Relaxed structures from a DFT study of a neutral As atom on C's site in H-covered diamond(111)

They can include metastable forms and reference structures, such as a clean host or a free molecule. Learned potentials proposed many of the starting structures, and made any amorphous part.

A slab (AsC191H32, net moment 1 μB), relaxed in r2SCAN+rVV10 with the first 48 atoms held:
224
Lattice="10.0618 0 0 -5.0309 8.7138 0 0 0 25" pbc="T T F"
H 1.258 0.726 6
H 3.773 0.726 6
H 6.289 0.726 6
H 8.804 0.726 6
H 0 2.905 6
H 2.515 2.905 6
H 5.031 2.905 6
H 7.546 2.905 6
H -1.258 5.083 6
H 1.258 5.083 6
H 3.773 5.083 6
H 6.289 5.083 6
H -2.515 7.261 6
H 0 7.261 6
H 2.515 7.261 6
H 5.031 7.261 6
C 1.258 0.726 7.08
C 3.773 0.726 7.08
C 6.289 0.726 7.08
C 8.804 0.726 7.08
C 0 2.905 7.08
C 2.515 2.905 7.08
C 5.031 2.905 7.08
C 7.546 2.905 7.08
C -1.258 5.083 7.08
C 1.258 5.083 7.08
C 3.773 5.083 7.08
C 6.289 5.083 7.08
C -2.515 7.261 7.08
C 0 7.261 7.08
C 2.515 7.261 7.08
C 5.031 7.261 7.08
C 0 0 7.594
C 2.515 0 7.594
C 5.031 0 7.594
C 7.546 0 7.594
C -1.258 2.179 7.594
C 1.258 2.179 7.594
C 3.773 2.179 7.594
C 6.289 2.179 7.594
C -2.515 4.357 7.594
C 0 4.357 7.594
C 2.515 4.357 7.594
C 5.031 4.357 7.594
C -3.773 6.535 7.594
C -1.258 6.535 7.594
C 1.258 6.535 7.594
C 3.773 6.535 7.594
C 0 0 9.133
C 2.515 0 9.134
C 5.031 0 9.133
C 7.546 0 9.133
C -1.258 2.178 9.133
C 1.258 2.179 9.134
C 3.773 2.179 9.134
C 6.288 2.178 9.133
C -2.515 4.357 9.134
C 0 4.357 9.134
C 2.515 4.357 9.134
C 5.031 4.357 9.134
C -3.773 6.536 9.134
C -1.258 6.536 9.134
C 1.258 6.535 9.133
C 3.773 6.535 9.133
C 0 1.453 9.647
C 2.515 1.453 9.648
C 5.031 1.453 9.647
C 7.546 1.452 9.646
C -1.257 3.63 9.647
C 1.258 3.631 9.648
C 3.773 3.631 9.648
C 6.288 3.63 9.647
C -2.515 5.809 9.646
C 0.001 5.809 9.647
C 2.515 5.809 9.647
C 5.03 5.809 9.647
C -3.773 7.988 9.647
C -1.258 7.988 9.647
C 1.258 7.988 9.646
C 3.773 7.988 9.646
C 0.001 1.453 11.188
C 2.515 1.453 11.19
C 5.03 1.453 11.188
C 7.546 1.452 11.186
C -1.257 3.63 11.187
C 1.259 3.63 11.19
C 3.772 3.63 11.19
C 6.288 3.63 11.187
C -2.515 5.809 11.186
C 0.001 5.809 11.187
C 2.515 5.809 11.188
C 5.03 5.809 11.187
C -3.773 7.989 11.187
C -1.258 7.989 11.187
C 1.258 7.988 11.186
C 3.773 7.988 11.186
C 1.258 0.728 11.703
C 3.773 0.728 11.703
C 6.289 0.726 11.699
C 8.804 0.726 11.699
C 0.002 2.904 11.703
C 2.515 2.905 11.706
C 5.029 2.904 11.703
C 7.546 2.904 11.699
C -1.257 5.082 11.699
C 1.259 5.082 11.703
C 3.772 5.082 11.703
C 6.288 5.082 11.698
C -2.515 7.263 11.699
C 0.001 7.262 11.699
C 2.515 7.261 11.699
C 5.03 7.262 11.699
C 1.258 0.728 13.245
C 3.773 0.728 13.245
C 6.289 0.726 13.239
C 8.804 0.726 13.239
C 0.002 2.904 13.246
C 5.029 2.904 13.245
C 7.546 2.904 13.238
C -1.257 5.083 13.237
C 1.259 5.082 13.246
C 3.772 5.082 13.245
C 6.288 5.083 13.236
C -2.515 7.262 13.236
C 0.001 7.262 13.238
C 2.515 7.261 13.239
C 5.03 7.262 13.238
C 2.515 2.905 13.251
C -2.515 4.357 13.746
C -3.773 6.535 13.746
C -1.258 6.535 13.746
C -0.001 0.001 13.753
C 2.515 0.002 13.755
C 5.031 0.001 13.753
C 7.546 0 13.751
C -1.257 2.178 13.753
C 1.26 2.18 13.768
C 3.771 2.18 13.768
C 6.288 2.178 13.753
C 0.002 4.356 13.756
C 2.515 4.354 13.768
C 5.03 4.356 13.755
C 1.259 6.536 13.753
C 3.772 6.536 13.753
C 5.032 0 15.292
C 7.546 0 15.291
C 10.061 0 15.292
C 1.259 2.179 15.321
C 3.772 2.179 15.321
C 6.289 2.178 15.292
C 8.803 2.178 15.292
C -2.515 4.358 15.281
C -0.001 4.358 15.296
C 2.515 4.355 15.321
C 5.033 4.358 15.295
C -3.772 6.535 15.281
C -1.259 6.535 15.281
C 1.258 6.536 15.292
C 3.773 6.537 15.292
C -2.516 8.711 15.295
C 2.515 1.45 15.838
C -0.002 1.451 15.812
C 5.033 1.451 15.812
C 7.546 1.451 15.804
C -1.264 3.632 15.797
C 1.256 3.632 15.839
C 3.775 3.633 15.838
C 6.295 3.632 15.797
C -2.515 5.809 15.794
C -0.004 5.814 15.798
C 2.516 5.812 15.812
C 5.035 5.814 15.797
C -3.775 7.982 15.798
C -1.256 7.982 15.797
C 1.259 7.988 15.804
C 3.772 7.988 15.804
C 7.546 1.452 17.35
C -1.284 3.633 17.338
C 6.315 3.633 17.338
C -2.515 5.809 17.342
C -0.015 5.831 17.338
C 5.046 5.832 17.338
C -3.785 7.963 17.338
C -1.247 7.963 17.338
C 1.258 7.988 17.35
C 3.772 7.988 17.35
C 2.514 1.326 17.386
C -0.009 1.448 17.356
C 5.039 1.448 17.356
C 1.151 3.692 17.39
C 3.882 3.695 17.386
C 2.515 5.819 17.356
C 1.237 0.666 17.843
C 3.793 0.666 17.843
C 6.293 0.724 17.84
C 8.799 0.724 17.84
C -0.063 2.917 17.843
C 5.093 2.918 17.843
C 7.547 2.91 17.829
C -1.266 5.088 17.828
C 1.216 5.131 17.844
C 3.815 5.131 17.843
C 6.297 5.088 17.828
C -2.516 7.252 17.828
C -0.004 7.259 17.829
C 2.515 7.267 17.84
C 5.035 7.259 17.829
As 2.516 2.905 18.428
H 1.213 0.634 18.947
H 3.816 0.634 18.947
H 6.296 0.722 18.944
H 8.797 0.723 18.944
H -0.102 2.915 18.946
H 5.131 2.914 18.946
H 7.547 2.918 18.933
H -1.262 5.085 18.932
H 6.295 5.087 18.932
H 1.198 5.166 18.947
H 3.831 5.167 18.947
H -2.515 7.254 18.932
H -0.011 7.254 18.933
H 2.515 7.27 18.944
H 5.041 7.255 18.933
H 1.471 3.469 20.344

A slab (AsC191H32, net moment 0.5 μB), relaxed in r2SCAN+rVV10 with the first 48 atoms held:
224
Lattice="10.0618 0 0 -5.0309 8.7138 0 0 0 25" pbc="T T F"
H 1.258 0.726 6
H 3.773 0.726 6
H 6.289 0.726 6
H 8.804 0.726 6
H 0 2.905 6
H 2.515 2.905 6
H 5.031 2.905 6
H 7.546 2.905 6
H -1.258 5.083 6
H 1.258 5.083 6
H 3.773 5.083 6
H 6.289 5.083 6
H -2.515 7.261 6
H 0 7.261 6
H 2.515 7.261 6
H 5.031 7.261 6
C 1.258 0.726 7.08
C 3.773 0.726 7.08
C 6.289 0.726 7.08
C 8.804 0.726 7.08
C 0 2.905 7.08
C 2.515 2.905 7.08
C 5.031 2.905 7.08
C 7.546 2.905 7.08
C -1.258 5.083 7.08
C 1.258 5.083 7.08
C 3.773 5.083 7.08
C 6.289 5.083 7.08
C -2.515 7.261 7.08
C 0 7.261 7.08
C 2.515 7.261 7.08
C 5.031 7.261 7.08
C 0 0 7.594
C 2.515 0 7.594
C 5.031 0 7.594
C 7.546 0 7.594
C -1.258 2.179 7.594
C 1.258 2.179 7.594
C 3.773 2.179 7.594
C 6.289 2.179 7.594
C -2.515 4.357 7.594
C 0 4.357 7.594
C 2.515 4.357 7.594
C 5.031 4.357 7.594
C -3.773 6.535 7.594
C -1.258 6.535 7.594
C 1.258 6.535 7.594
C 3.773 6.535 7.594
C 0 0 9.133
C 2.515 0 9.133
C 5.031 0 9.133
C 7.546 0 9.133
C -1.258 2.179 9.133
C 1.258 2.178 9.133
C 3.773 2.178 9.133
C 6.289 2.179 9.133
C -2.515 4.357 9.133
C 0 4.357 9.133
C 2.515 4.357 9.133
C 5.031 4.357 9.133
C -3.773 6.535 9.133
C -1.258 6.535 9.133
C 1.258 6.535 9.133
C 3.773 6.535 9.133
C 0 1.452 9.647
C 2.515 1.452 9.647
C 5.031 1.452 9.647
C 7.546 1.452 9.647
C -1.258 3.631 9.647
C 1.258 3.631 9.647
C 3.773 3.631 9.647
C 6.289 3.631 9.647
C -2.515 5.809 9.647
C 0 5.809 9.647
C 2.515 5.809 9.646
C 5.031 5.809 9.647
C -3.773 7.988 9.647
C -1.258 7.988 9.647
C 1.258 7.988 9.646
C 3.773 7.988 9.646
C 0 1.452 11.187
C 2.515 1.452 11.189
C 5.031 1.452 11.187
C 7.546 1.452 11.188
C -1.258 3.631 11.188
C 1.258 3.631 11.187
C 3.773 3.631 11.187
C 6.289 3.631 11.188
C -2.515 5.809 11.188
C 0 5.809 11.188
C 2.515 5.809 11.187
C 5.031 5.809 11.188
C -3.773 7.988 11.187
C -1.258 7.988 11.187
C 1.257 7.988 11.187
C 3.773 7.988 11.187
C 1.258 0.726 11.702
C 3.773 0.726 11.702
C 6.288 0.726 11.701
C 8.805 0.726 11.701
C 0 2.905 11.7
C 2.515 2.905 11.702
C 5.031 2.905 11.7
C 7.546 2.905 11.702
C -1.258 5.083 11.702
C 1.258 5.083 11.701
C 3.773 5.083 11.701
C 6.289 5.083 11.702
C -2.515 7.261 11.7
C 0 7.262 11.701
C 2.515 7.262 11.699
C 5.031 7.262 11.701
C 1.257 0.726 13.245
C 3.774 0.726 13.245
C 6.288 0.726 13.241
C 8.805 0.726 13.241
C -0.001 2.905 13.239
C 2.515 2.906 13.245
C 5.032 2.905 13.239
C 7.546 2.905 13.243
C -1.258 5.083 13.243
C 1.258 5.083 13.241
C 3.773 5.083 13.241
C 6.289 5.083 13.243
C -2.515 7.26 13.239
C 0 7.262 13.241
C 2.515 7.262 13.237
C 5.031 7.262 13.241
C 0 0 13.757
C 5.031 0 13.757
C 7.546 -0.001 13.751
C -1.256 2.178 13.755
C 1.253 2.181 13.755
C 3.778 2.181 13.755
C 6.287 2.178 13.755
C -2.515 4.357 13.757
C 0.001 4.356 13.755
C 2.515 4.357 13.757
C 5.03 4.356 13.755
C -3.773 6.537 13.755
C -1.258 6.537 13.755
C 1.258 6.536 13.751
C 3.773 6.536 13.752
C -2.515 8.708 13.755
C 7.546 0 15.289
C -1.258 2.179 15.296
C 1.249 2.184 15.3
C 3.782 2.184 15.3
C 6.289 2.179 15.296
C -2.515 4.357 15.298
C -0.001 4.357 15.296
C 2.515 4.36 15.301
C 5.031 4.357 15.296
C -3.773 6.535 15.296
C -1.258 6.535 15.296
C 1.258 6.536 15.289
C 3.773 6.536 15.289
C -2.515 8.704 15.3
C 0.003 8.712 15.301
C 5.028 8.712 15.301
C -0.005 1.446 15.823
C 5.036 1.446 15.823
C 2.515 1.452 15.751
C 7.546 1.453 15.799
C -1.257 3.63 15.812
C 1.261 3.638 15.823
C 3.77 3.638 15.823
C 6.288 3.63 15.812
C -2.515 5.81 15.812
C -0.001 5.809 15.799
C 2.515 5.814 15.805
C 5.032 5.809 15.799
C -3.781 7.987 15.823
C -1.25 7.987 15.823
C 1.262 7.985 15.805
C 3.769 7.986 15.805
C 7.546 1.454 17.335
C -0.002 5.808 17.335
C 2.515 5.823 17.349
C 5.032 5.808 17.336
C 1.269 7.981 17.349
C 3.762 7.981 17.349
C -0.064 1.443 17.383
C 5.095 1.443 17.383
C -1.262 3.633 17.36
C 6.293 3.633 17.36
C 1.234 3.691 17.383
C 3.797 3.691 17.383
C -2.515 5.804 17.36
C -3.813 7.937 17.383
C -1.217 7.937 17.383
As 2.516 1.452 17.647
C 6.338 0.727 17.838
C 8.755 0.727 17.838
C 7.546 2.904 17.844
C -1.257 5.084 17.844
C 1.232 5.125 17.838
C 3.799 5.125 17.838
C 6.288 5.084 17.844
C 0.023 7.218 17.838
C 5.008 7.218 17.838
C 2.515 7.262 17.84
C -0.014 2.913 17.871
C 5.045 2.913 17.871
C -2.515 7.245 17.871
C 1.007 0.582 18.025
C 4.024 0.581 18.025
C 2.515 3.194 18.025
H 6.36 0.731 18.941
H 8.733 0.731 18.941
H 7.546 2.89 18.946
H -1.245 5.09 18.946
H 1.218 5.142 18.941
H 3.813 5.142 18.941
H 6.276 5.09 18.946
H 0.031 7.198 18.941
H 4.999 7.198 18.941
H 2.515 7.262 18.943
H -0.026 2.919 18.975
H 5.056 2.919 18.975
H -2.515 7.232 18.975
H 0.848 0.49 19.107
H 4.183 0.49 19.107
H 2.515 3.377 19.107

A slab (AsC191H32, net moment 0.3 μB), relaxed in r2SCAN+rVV10 with the first 48 atoms held:
224
Lattice="10.0618 0 0 -5.0309 8.7138 0 0 0 25" pbc="T T F"
H 1.258 0.726 6
H 3.773 0.726 6
H 6.289 0.726 6
H 8.804 0.726 6
H 0 2.905 6
H 2.515 2.905 6
H 5.031 2.905 6
H 7.546 2.905 6
H -1.258 5.083 6
H 1.258 5.083 6
H 3.773 5.083 6
H 6.289 5.083 6
H -2.515 7.261 6
H 0 7.261 6
H 2.515 7.261 6
H 5.031 7.261 6
C 1.258 0.726 7.08
C 3.773 0.726 7.08
C 6.289 0.726 7.08
C 8.804 0.726 7.08
C 0 2.905 7.08
C 2.515 2.905 7.08
C 5.031 2.905 7.08
C 7.546 2.905 7.08
C -1.258 5.083 7.08
C 1.258 5.083 7.08
C 3.773 5.083 7.08
C 6.289 5.083 7.08
C -2.515 7.261 7.08
C 0 7.261 7.08
C 2.515 7.261 7.08
C 5.031 7.261 7.08
C 0 0 7.594
C 2.515 0 7.594
C 5.031 0 7.594
C 7.546 0 7.594
C -1.258 2.179 7.594
C 1.258 2.179 7.594
C 3.773 2.179 7.594
C 6.289 2.179 7.594
C -2.515 4.357 7.594
C 0 4.357 7.594
C 2.515 4.357 7.594
C 5.031 4.357 7.594
C -3.773 6.535 7.594
C -1.258 6.535 7.594
C 1.258 6.535 7.594
C 3.773 6.535 7.594
C 0 0 9.133
C 2.515 0 9.134
C 5.031 0 9.133
C 7.546 0 9.134
C -1.258 2.178 9.133
C 1.258 2.178 9.134
C 3.773 2.179 9.134
C 6.289 2.178 9.133
C -2.515 4.357 9.13
C 0 4.357 9.133
C 2.515 4.357 9.133
C 5.031 4.357 9.133
C -3.773 6.535 9.133
C -1.258 6.535 9.133
C 1.258 6.535 9.134
C 3.773 6.535 9.134
C 0 1.452 9.647
C 2.515 1.452 9.649
C 5.031 1.452 9.647
C 7.546 1.452 9.647
C -1.259 3.632 9.644
C 1.258 3.631 9.647
C 3.773 3.631 9.647
C 6.29 3.632 9.644
C -2.515 5.808 9.644
C 0 5.809 9.647
C 2.515 5.809 9.648
C 5.031 5.809 9.647
C -3.774 7.988 9.647
C -1.257 7.988 9.647
C 1.258 7.988 9.648
C 3.773 7.988 9.648
C -0.002 1.452 11.188
C 2.515 1.452 11.192
C 5.033 1.452 11.188
C 7.546 1.452 11.188
C -1.26 3.632 11.182
C 1.257 3.632 11.188
C 3.774 3.632 11.188
C 6.291 3.632 11.182
C -2.515 5.806 11.182
C 0 5.809 11.188
C 2.515 5.81 11.189
C 5.031 5.809 11.188
C -3.774 7.986 11.188
C -1.257 7.986 11.188
C 1.258 7.987 11.189
C 3.773 7.987 11.189
C 1.257 0.726 11.704
C 3.774 0.726 11.704
C 6.289 0.726 11.703
C 8.803 0.726 11.703
C -0.007 2.909 11.693
C 2.515 2.906 11.704
C 5.038 2.909 11.693
C 7.546 2.905 11.7
C -1.258 5.083 11.7
C 1.258 5.084 11.703
C 3.773 5.084 11.703
C 6.289 5.083 11.7
C -2.515 7.253 11.693
C 0.001 7.261 11.703
C 2.515 7.262 11.704
C 5.03 7.261 11.703
C 1.251 0.722 13.248
C 3.78 0.722 13.248
C 6.291 0.726 13.245
C 8.801 0.726 13.245
C -0.015 2.913 13.225
C 2.515 2.913 13.248
C 5.046 2.913 13.225
C 7.546 2.906 13.243
C -1.259 5.083 13.243
C 1.257 5.086 13.245
C 3.774 5.086 13.245
C 6.289 5.083 13.243
C -2.515 7.245 13.225
C 0.002 7.259 13.245
C 2.515 7.262 13.246
C 5.029 7.259 13.245
C 1.23 2.194 13.736
C 3.801 2.194 13.736
C -2.515 8.682 13.736
C 6.295 2.179 13.758
C 8.798 2.179 13.758
C -2.515 4.357 13.761
C -0.003 4.362 13.758
C 2.515 4.362 13.762
C 5.034 4.362 13.758
C -1.255 6.53 13.758
C 1.259 6.536 13.761
C 3.772 6.536 13.761
C 6.286 6.53 13.758
C 0.004 8.711 13.762
C 2.515 8.713 13.761
C 5.027 8.711 13.762
C 7.546 0 15.304
C 6.315 2.179 15.309
C 8.778 2.179 15.309
C 1.094 2.273 15.258
C 3.937 2.273 15.258
C -2.516 4.357 15.307
C -0.013 4.38 15.309
C 2.515 4.365 15.306
C 5.044 4.38 15.309
C -1.245 6.512 15.309
C 1.258 6.536 15.304
C 3.773 6.536 15.304
C 6.275 6.512 15.309
C -2.515 8.525 15.258
C 0.007 8.71 15.306
C 5.024 8.71 15.306
C -0.052 1.459 15.828
C 5.083 1.459 15.828
C 7.546 1.454 15.82
C -1.265 3.635 15.824
C 6.295 3.635 15.824
C 1.226 3.673 15.828
C 3.805 3.673 15.828
C -2.515 5.801 15.824
C -0.001 5.809 15.82
C 2.515 5.813 15.821
C 5.032 5.809 15.82
C -3.794 7.939 15.828
C -1.237 7.939 15.828
C 1.261 7.986 15.821
C 3.77 7.986 15.821
As 2.515 1.452 15.93
C -0.014 1.456 17.399
C 5.045 1.456 17.399
C 7.546 1.454 17.368
C -1.263 3.634 17.373
C 1.247 3.641 17.399
C 3.784 3.641 17.399
C 6.293 3.634 17.373
C -2.515 5.804 17.373
C -0.001 5.809 17.368
C 2.515 5.812 17.37
C 5.032 5.809 17.368
C -3.777 7.974 17.399
C -1.254 7.973 17.399
C 1.26 7.986 17.37
C 3.771 7.986 17.37
C 2.515 1.452 17.749
C 6.302 0.725 17.866
C 8.791 0.725 17.866
C -0.012 2.911 17.879
C 5.043 2.911 17.879
C 7.546 2.905 17.862
C -1.258 5.083 17.862
C 1.252 5.095 17.866
C 3.779 5.095 17.866
C 6.289 5.083 17.862
C -2.515 7.248 17.879
C 0.007 7.251 17.866
C 2.515 7.262 17.86
C 5.024 7.251 17.866
C 1.202 0.694 17.993
C 3.829 0.694 17.993
C 2.515 2.969 17.993
H 6.317 0.721 18.968
H 8.776 0.721 18.968
H -0.024 2.919 18.982
H 5.055 2.919 18.982
H 7.546 2.903 18.965
H -1.256 5.084 18.965
H 1.248 5.11 18.968
H 3.783 5.11 18.968
H 6.287 5.084 18.965
H -2.515 7.234 18.982
H 0.019 7.239 18.968
H 5.012 7.239 18.968
H 2.516 7.262 18.962
H 1.033 0.597 19.077
H 3.998 0.597 19.077
H 2.515 3.164 19.077

A slab (AsC191H32, net moment 0.2 μB), relaxed in r2SCAN+rVV10 with the first 48 atoms held:
224
Lattice="10.0618 0 0 -5.0309 8.7138 0 0 0 25" pbc="T T F"
H 1.258 0.726 6
H 3.773 0.726 6
H 6.289 0.726 6
H 8.804 0.726 6
H 0 2.905 6
H 2.515 2.905 6
H 5.031 2.905 6
H 7.546 2.905 6
H -1.258 5.083 6
H 1.258 5.083 6
H 3.773 5.083 6
H 6.289 5.083 6
H -2.515 7.261 6
H 0 7.261 6
H 2.515 7.261 6
H 5.031 7.261 6
C 1.258 0.726 7.08
C 3.773 0.726 7.08
C 6.289 0.726 7.08
C 8.804 0.726 7.08
C 0 2.905 7.08
C 2.515 2.905 7.08
C 5.031 2.905 7.08
C 7.546 2.905 7.08
C -1.258 5.083 7.08
C 1.258 5.083 7.08
C 3.773 5.083 7.08
C 6.289 5.083 7.08
C -2.515 7.261 7.08
C 0 7.261 7.08
C 2.515 7.261 7.08
C 5.031 7.261 7.08
C 0 0 7.594
C 2.515 0 7.594
C 5.031 0 7.594
C 7.546 0 7.594
C -1.258 2.179 7.594
C 1.258 2.179 7.594
C 3.773 2.179 7.594
C 6.289 2.179 7.594
C -2.515 4.357 7.594
C 0 4.357 7.594
C 2.515 4.357 7.594
C 5.031 4.357 7.594
C -3.773 6.535 7.594
C -1.258 6.535 7.594
C 1.258 6.535 7.594
C 3.773 6.535 7.594
C 5.031 0 9.135
C 7.546 0 9.135
C 1.258 2.179 9.133
C 3.775 2.179 9.132
C 6.289 2.179 9.135
C 8.802 2.179 9.132
C -0.001 4.358 9.132
C 2.517 4.358 9.132
C 5.032 4.358 9.132
C 7.545 4.358 9.132
C -1.258 6.535 9.135
C 1.258 6.536 9.135
C 3.773 6.535 9.135
C 6.289 6.534 9.132
C -2.515 8.712 9.132
C 5.03 8.712 9.132
C -0.002 1.451 9.644
C 2.518 1.451 9.644
C 5.032 1.452 9.649
C 7.546 1.452 9.649
C -1.263 3.634 9.642
C 1.258 3.633 9.644
C 3.778 3.634 9.642
C 6.289 3.631 9.649
C -2.516 5.809 9.649
C 0 5.81 9.649
C 2.516 5.81 9.649
C 5.031 5.809 9.649
C -3.773 7.982 9.642
C -1.257 7.987 9.649
C 3.773 7.987 9.649
C 1.258 7.988 9.65
C -0.005 1.449 11.181
C 2.521 1.449 11.181
C 5.032 1.452 11.192
C 7.545 1.452 11.192
C -1.266 3.636 11.178
C 1.258 3.637 11.181
C 3.782 3.636 11.178
C 6.289 3.631 11.193
C -2.516 5.809 11.193
C -0.001 5.811 11.192
C 2.516 5.811 11.192
C 5.031 5.809 11.193
C -3.773 7.978 11.178
C -1.257 7.986 11.192
C 1.258 7.988 11.193
C 3.772 7.986 11.192
C 1.258 0.706 11.677
C 3.776 0.725 11.705
C 6.289 0.726 11.708
C 8.802 0.725 11.705
C -0.017 2.915 11.677
C 2.533 2.915 11.677
C 5.033 2.905 11.706
C 7.544 2.905 11.706
C -1.259 5.085 11.706
C 1.258 5.086 11.705
C 3.774 5.084 11.706
C 6.289 5.083 11.71
C -2.515 7.26 11.706
C 0 7.262 11.708
C 2.515 7.262 11.708
C 5.03 7.26 11.706
C 1.258 0.701 13.202
C -0.022 2.917 13.202
C 2.537 2.917 13.202
C 3.778 0.723 13.25
C 6.289 0.726 13.253
C 8.799 0.723 13.25
C 5.034 2.905 13.253
C 7.544 2.905 13.252
C -1.26 5.085 13.253
C 1.258 5.089 13.25
C 3.775 5.085 13.252
C 6.289 5.083 13.255
C -2.514 7.259 13.252
C 0 7.262 13.253
C 2.515 7.262 13.253
C 5.03 7.259 13.252
C 1.258 2.178 13.559
C 3.781 2.173 13.766
C 6.289 2.177 13.77
C 8.797 2.173 13.766
C -2.515 4.357 13.772
C 0.001 4.366 13.766
C 2.514 4.366 13.766
C 5.03 4.357 13.772
C -3.773 6.536 13.772
C -1.256 6.536 13.77
C 1.258 6.539 13.77
C 3.772 6.536 13.77
C -2.507 8.71 13.766
C 0.003 8.712 13.77
C 2.512 8.712 13.77
C 5.022 8.71 13.766
As 1.258 2.178 15.331
C 3.827 2.17 15.33
C 6.289 2.177 15.32
C 8.751 2.17 15.33
C -0.019 4.408 15.33
C 2.535 4.408 15.33
C 5.034 4.359 15.318
C 7.543 4.359 15.318
C -1.256 6.536 15.32
C 1.258 6.544 15.317
C 3.772 6.536 15.32
C 6.289 6.532 15.318
C -2.481 8.672 15.33
C 0.007 8.71 15.317
C 2.508 8.71 15.317
C 4.997 8.672 15.33
C 5.059 1.451 15.837
C 7.518 1.451 15.837
C -1.266 3.635 15.845
C 3.781 3.635 15.845
C 6.289 3.631 15.834
C -2.516 5.809 15.834
C -0.013 5.834 15.837
C 2.529 5.834 15.837
C 5.031 5.809 15.834
C -3.773 7.978 15.845
C -1.242 7.964 15.837
C 1.258 7.988 15.833
C 3.758 7.964 15.837
C -0.178 1.35 15.925
C 2.693 1.35 15.925
C 1.258 3.836 15.925
C 5.041 1.451 17.397
C 7.536 1.451 17.397
C -1.265 3.635 17.394
C 3.78 3.635 17.395
C 6.289 3.632 17.383
C -2.517 5.809 17.383
C -0.003 5.819 17.397
C 2.519 5.819 17.397
C 5.032 5.808 17.383
C -3.773 7.979 17.394
C -1.251 7.98 17.397
C 1.258 7.988 17.386
C 3.767 7.98 17.397
C -0.039 1.43 17.458
C 2.554 1.43 17.458
C 1.258 3.676 17.458
C 1.258 0.71 17.904
C 3.804 0.708 17.928
C 6.289 0.725 17.882
C 8.773 0.708 17.928
C -0.014 2.913 17.904
C 2.53 2.913 17.904
C 5.037 2.906 17.88
C 7.54 2.906 17.88
C -1.262 5.088 17.88
C 1.258 5.119 17.928
C 3.778 5.088 17.88
C 6.289 5.083 17.872
C -2.514 7.255 17.88
C 0.001 7.262 17.882
C 2.514 7.262 17.882
C 5.029 7.255 17.88
H 1.258 0.693 19.005
H 3.852 0.681 19.028
H 6.289 0.719 18.985
H 8.725 0.681 19.028
H -0.029 2.921 19.005
H 2.544 2.921 19.005
H 5.042 2.911 18.982
H 7.535 2.911 18.982
H -1.269 5.089 18.982
H 3.784 5.089 18.982
H 6.289 5.083 18.974
H 1.258 5.174 19.028
H -2.516 7.249 18.982
H 5.031 7.249 18.982
H 0.006 7.265 18.985
H 2.509 7.265 18.985
